We ran optB88-vdW//rev-vdW-DF2 on the reaction O2* → 2 O* on Rh(211) precovered with 1.7 hfac per nm² (1.78 nm² cell, hfac: hexafluoroacetylacetonate) (remark: the same calculation in rev-vdW-DF2 missed its lab check on clean surfaces' barriers; the layer has a lower arrangement that the search missed; the search may have missed a lower arrangement of the layer; the clean surface's cell may differ in width) and found that its ΔE$_{TS}$ relative to the clean surface (gas-phase reference for both) is 0.18 eV.
We ran r2SCAN+rVV10//rev-vdW-DF2 on the reaction Co(acac)2(g) + 2 SiH3N(CH3)2(g) → CoSi2(s) + 2 HN(CH3)2(g) + 2 CH3CCH(g) + 2 HCHO(g) + 2 CO(g) + 3 H2(g) (acac: acetylacetonate) (remark: this method missed its lab check, putting depositions too far uphill) and found that its electronic energy change of the reaction, ΔE is 8.50 eV, its Gibbs free energy of reaction at 200 °C and 1 bar partial pressure of each gas is 2.22 eV, its Gibbs free energy of reaction at 300 °C and 1 bar partial pressure of each gas is 1.05 eV and its Gibbs free energy of reaction at 400 °C and 1 bar partial pressure of each gas is -0.11 eV.
When CH$_3$CCH$_3$(ads) → CH$_3$CCH$_2$(ads) + H(ads) on Al/Cu-terminated θ-CuAl$_2$(101) is calculated with harmonic transition-state theory on optB88-vdW//rev-vdW-DF2 (remark: the same calculation in rev-vdW-DF2 missed its lab check on barriers), the log₁₀ of the forward rate constant k$_f$ (s⁻¹) at 200 °C is 3.0, the log₁₀ of the forward rate constant k$_f$ (s⁻¹) at 300 °C is 4.7, the log₁₀ of the forward rate constant k$_f$ (s⁻¹) at 400 °C is 5.9 and the log10 of the reverse rate constant in s⁻¹ at 300 °C, per site at unit coverages is 3.1.
We ran r2SCAN on Ga$_2$O$_3$ [R$\bar{3}$c] (corundum structure, uniaxial tension along [0001], all other stress components relaxed) (remark: past the first instability in r2SCAN) and found that its minimum Ga–O distance at maximum stress among atoms that are neighbors in the unstrained crystal is 1.94 Å and its longest Ga-O distance at maximum stress among pairs that are neighbours in the undeformed lattice is 2.29 Å.
When a S atom occupying an O lattice site adjacent to an O-site vacancy in monoclinic HfO$_2$ (charge +1, spin 1/2, on the O site with 3 Hf at a mean 2.08 Å and the O site with 3 Hf at a mean 2.08 Å, about C1 symmetry, nucleus: Hf with 7 O at 2.04 to 2.24 Å, 3.89 Å from the atom with the most spin) is calculated with r2SCAN on HSE06 geometries (remark: hardly checked against measurements for such a metal; the orbital term is left out, and may be large; the isotropic part lacks core polarization), the isotropic component of the ¹⁷⁷Hf hyperfine tensor is 12.9 MHz and the ¹⁷⁷Hf dipolar HFC A$_{dip}$ (A∥ = A$_{iso}$ + 2A_dip) is -0.35 MHz.
When an added Cl atom (bonded to 1 C at 1.77 Å; 0.8 Å into the amorphous SiO2 from the interface at the C face (000-1) of 4H-SiC) at a C dangling bond (backed by three Si) with added Cl (charge 0; 0.1 Å into the 4H-SiC from the interface at the C face (000-1) of 4H-SiC) in a stack of SiO$_2$/4H-SiC (polar faces) is calculated with PBEsol ΔSCF on HSE06 geometries (remark: atoms' shifts narrowly missed their lab check; one small model of the interface), the Cl 2p3/2 BE (vs. 4H-SiC VBM, calibrated to one measured line) is 198.66 eV.
We ran r2SCAN+rVV10//rev-vdW-DF2 on the reaction COOH* → CO* + OH* on Al-terminated Ni2Al3(10-11) (remark: the same calculation in rev-vdW-DF2 missed its lab check) and found that its barrier height from the adsorbed reactant to the transition state is 0.63 eV.
When a Sb atom occupying a Se lattice site in Ge$_4$SeS$_3$ [P$\bar{1}$] (atomically ordered alloy) is calculated with HSE06 (remark: a further charge may be stable; not checked against measurements), the lowest thermodynamically stable charge state is -1 e.
When an ordered monolayer of the amine C4H11N (R-NH2 → RNH2*, R = butyl) on clean Al(111) is calculated with rev-vdW-DF2 (remark: this kind of calculation missed its lab check), the packing density with the lowest energy per molecule among 3.63, 4.15 and 4.84 is 3.63 molecules/nm².
We ran dielectric-dependent r2SCAN hybrid on r2SCAN geometries on interstitial copper at the 30° Shockley partial with an zinc core in ZnSe [F$\bar{4}$3m] (Burgers vector 1/6⟨112⟩, line along ⟨110⟩, glide plane (111), core structure: glide set, unreconstructed, one defect per 16.0 Å of line) (remark: the same calculation in r2SCAN missed its lab check in Si; only the best place tried, as it's hardly bound or is repelled; includes the potential of a charged line, which depends on the cell) and found that its defect–dislocation interaction energy at defect charge q = +1, with attraction counted as positive is -0.06 eV.
When an ordered monolayer of the phosphonic acid C8H19O3P (R-PO(OH)2 → RPO3* + H2, R = octyl) on unfunctionalized RuAl(110) is calculated with rev-vdW-DF2 (remark: not checked against measurements; r2SCAN+rVV10's magnetism here may be an artefact; a small difference, which magnifies errors; at one density or more, the molecules pull a cation off the surface, and may etch it), the reaction energy ΔE$_r$ per molecule inserted into the monolayer (from 3.19 to 3.99 molecules/nm², negative if downhill) is 0.5 eV.
We ran r2SCAN on HSE06 geometries on an Ag atom occupying a Ga lattice site in alpha-GaN (charge +1, spin 3/2, about C3v symmetry, nucleus: Ga with 4 N at 1.93 to 1.95 Å, 3.24 Å from the atom with the most spin, mean of 6 alike) and found that its ⁶⁹Ga quadrupole coupling constant is 8.37 MHz and its ∫(ρ↑ − ρ↓) dV over the atom's Voronoi cell is -0.001 electrons.
When a C atom occupying an O lattice site in hexagonal La$_2$O$_3$ (charge 0, spin 1, on the O site with 6 La at a mean 2.73 Å, about C2h symmetry, nucleus: La with 6 O at 2.34 to 2.76 Å and 1 C at 2.79 Å, 2.79 Å from the atom with the most spin, mean of 4 alike) is calculated with r2SCAN on HSE06 geometries (remark: the isotropic part lacks core polarization), the isotropic hyperfine constant a$_{iso}$ of ¹³⁹La is 51.8 MHz and the anisotropic ¹³⁹La hyperfine coupling constant b (A∥ = a + 2b) is 14.1 MHz.
When a Cd atom occupying an In lattice site in bixbyite In$_2$O$_3$ [Ia$\bar{3}$] (In site surrounded by 6 O atoms averaging 2.19 Å away, m$_{tot}$(q = 0) = 1 μB, m$_{tot}$(q = -1) = 0 μB) is calculated with HISS (remark: such values missed their lab check), the emission FWHM at 0 K for electron capture in charge state 0 is 0.46 eV.
We ran r2SCAN on an O atom (neighbours Ga at 1.88 Å (which has 3 O), In at 2.20 Å (6 O), In at 2.20 Å (5 O), In at 2.26 Å (6 O); 3.41 Å from the defect) at an O vacancy holding one H (charge -1; as H on metal; the missing O was bonded to 3 In and 1 Ga; nearest metals Ga at 1.7 Å, In at 1.9 Å, In at 2.4 Å, In at 2.5 Å and In at 3.6 Å) in amorphous indium-gallium oxide (3:1 In:Ga) (remark: such values missed their lab check; a learned potential made the glass; it may ionize in a larger cell; metals trap two of the electrons, and in HSE06 such forms are almost never as stable as charge +1) and found that its ¹⁷O quadrupole coupling C_Q (eQV_zz/h) is -1.74 MHz and its EFG asymmetry parameter η is 0.68.
We ran rev-vdW-DF2//r2SCAN+rVV10 on the removal of one surface atom as AlF3(g) on F-containing a-Al$_2$O$_3$ with 7.2 HF/nm² adsorbed (rearranged structure) (1.11 nm² surface cell) (remark: not checked against measurements; a rebuilt layer, which a real surface needn't reach; an upper bound; one patch of a glass that a learned potential made) and found that its lowest-energy removal cost among the sites examined, any ligands taken off the surface is 2.31 eV.